DFT results

Formula; Space group; Case; Theory; Remark; net spin moment [Bohr magnetons per atom]
tetragonal Cu4MnTe4; I-42m; -; AM05; -; 0.4
orthorhombic TaMnIr2; Pmmm; +1.5% (001) biaxial strain, out-of-plane dimension fixed; DFT-r2SCAN; not the ground state; 0.1
orthorhombic Ir3Co4; Immm; -; PBEsol+SOC; -; 0.6
hexagonal FeNiAs; P-62m; -; BEEF-vdW; not the ground state; 0.7